First-principles data

Calculations on the etch step *NH + HCl(g) → Cl (on 1 Ga) + *NH-H (HCl splitting its H-Cl bond) on GaN(10-10), with one F on each top Ga and one H on each top N (0.99 nm² cell) with r²SCAN+rVV10 (remark: charges from the smooth valence density) yield a q<sub>Bader</sub>(TS) summed over the atoms from the gas of -0.09 e and a Bader charge summed over all atoms from the incoming gas in the adsorbed-product configuration of -0.09 e.